According to PET-OMat-S (machine-learned potential), PtInGa [F-43m, cubic] has an E_mix (ref. PtIn2 and PtGa2, both Fm-3m) of 52.95 meV/atom.